Calculated properties

Calculations on Sr4ZnCdAs4 (space group Cm) with vdW-DF2 yield a volume of 31 Å³/atom. Calculations on orthorhombic Pd-Ag compound Pd3Ag (space group Pmm2, No. 25) with HSE06 yield a density of states within about 0.2 eV of the Fermi level of 0.676 states/eV per atom and a mean Fermi velocity of 4.200 10⁵ m/s. With PBEsol, we obtain for Fe3Al2Pb (space group P-3m1) an elastic constant C13 of 115.8 GPa, an elastic constant C33 of 258.0 GPa, an elastic constant C44 of 82.30 GPa, a largest spin moment on one atom of 0.586 μB, a Poisson's ratio (Hill average) of 0.293 and a longitudinal speed of sound in a polycrystal of 5.573 km/s. With PET-MAD-S 1.6 (machine-learned potential), we obtain for orthorhombic Ru-Al compound RuAl7 (space group Cmmm, No. 65) a volume of 15 Å³/atom. Calculations on rhombohedral cadmium sulfide (space group R3m, No. 160) with r2SCAN yield a calculated band gap of 1.6 eV. Experiment gives CdS (β) a band gap of 2.5 eV (single crystal). Calculations on hexagonal SrRhSb (strontium rhodium antimonide) (space group P6_3/mmc, No. 194) with r2SCAN yield a resistivity times mean free path, ρλ (along c) of 33.93 10⁻¹⁶ Ω m². Calculations on trigonal Al3PAs2 (space group P3m1, No. 156) with PBEsol yield a calculated band gap of 1.3 eV. Calculations on rhombohedral Ga4CdP4Se (space group R3m, No. 160) with PET-OMAD-S (machine-learned potential) yield a shear modulus (Hill average) of 38.60 GPa, a Young's modulus (Hill average) of 98.25 GPa, an elastic constant C11 of 128.7 GPa, an elastic constant C12 of 45.43 GPa, an elastic constant C13 of 37.20 GPa and an elastic constant C33 of 151.7 GPa. With PBEsol, we obtain for Ruddlesden-Popper Zn2K3F7 (biaxially strained by +2.4% in the (100) plane) a lowest optical phonon at the zone centre (negative if imaginary) of 61.85 cm⁻¹, a mean electronic relative permittivity of 2.277 and a long-wavelength refractive index (mean over directions) of 1.509. With optB88-vdW, we obtain for tetragonal La-Sc-Ga compound LaScGa2 (space group P4/mmm, No. 123) (uniaxial strain ε = -0.5% along [001]) a density of states within about 0.2 eV of the Fermi level of 0.628 states/eV per atom, a mean Fermi velocity of 3.659 10⁵ m/s, an energy relative to the unstrained cell of 0.184 meV/atom and a uniaxial stress, positive in tension of -0.430 GPa. Calculations on tetragonal Ti-Fe compound Ti4Fe (space group I4/m, No. 87) with AM05 (remark: doubtful: it includes the strain energy of another functional's geometry) yield an energy of formation of -0.2 eV/atom. With HISS, we obtain for InAl4PSb4 (space group R3m) a mean electron mass of 0.17 m_e. Calculations on W4GaC2As (space group P-6m2) with PBEsol yield a lowest optical phonon at the zone centre (negative if imaginary) of 35.99 cm⁻¹. Calculations on hexagonal Sn2PbSi (tin lead silicide) (space group P-6m2, No. 187) (at the lattice parameters of Sn2GeSi) with r2SCAN yield a density of states within about 0.2 eV of the Fermi level of 0.172 states/eV per atom. Calculations on rhombohedral InCdAsS (space group R3m, No. 160) (at the lattice parameters of CdInPS) with PBEsol yield a lowest optical phonon at the zone centre (negative if imaginary) of 33.45 cm⁻¹. Calculations on tetragonal Al8As3N5 (space group I-4m2, No. 119) with PBEsol yield a calculated band gap of 0.0 eV. Calculations on monoclinic HgCu2Cl2Br2 (space group C2, No. 5) with MVS yield a hole mass (harmonic mean over directions) of 1.648 m_e. Calculations on tetragonal CoFeSb (cobalt iron antimonide) (space group P4/nmm, No. 129) with PBEsol yield an elastic constant C13 of 93.44 GPa, an elastic constant C33 of 238.2 GPa, an elastic constant C44 of 61.93 GPa, a Poisson's ratio (Hill average) of 0.296, a longitudinal speed of sound in a polycrystal of 4.426 km/s and a transverse speed of sound in a polycrystal of 2.384 km/s. Calculations on hexagonal ZrHfCSe (space group P-6m2, No. 187) with r2SCAN yield an energy of formation of -1.4 eV/atom. Calculations on hexagonal Ti-Rh-Co-Al compound Ti3Rh2CoAl3 (space group P-62m, No. 189) with r2SCAN yield a density of 6.200 g/cm³, a mean distance to the nearest neighbour of 2.550 Å, a lattice constant a of 7.102 Å, a lattice constant c of 3.000 Å and a mean distance from the Rh site to its 11 nearest neighbours of 2.718 Å. Calculations on Al2Rh (space group Pmmm) (on the lattice of Al2Cu) with r2SCAN+D3(BJ)-ATM+SOC yield a density of states within about 0.2 eV of the Fermi level of 0.295 states/eV per atom. With PBEsol, we obtain for tetragonal TiV2Si2 (titanium vanadium silicide) (space group P4/mbm, No. 127) a phonon-limited resistivity at 300 K of 38 μΩ cm. With r2SCAN, we obtain for cubic Ta-Mn-Pt compound TaMn4Pt (space group F-43m, No. 216) (remark: doubtful: the average over energy may be far from the value at the Fermi level itself, and can even change the other way) a density of states within about 0.2 eV of the Fermi level of 1.196 states/eV per atom. With PBEsol, we obtain for monoclinic Tl2PdHgF6 (thallium palladium mercury fluoride) (space group C2/m, No. 12) a lowest optical phonon at the zone centre (negative if imaginary) of 20.01 cm⁻¹, a mean electronic relative permittivity of 4.278 and a long-wavelength refractive index (mean over directions) of 2.068.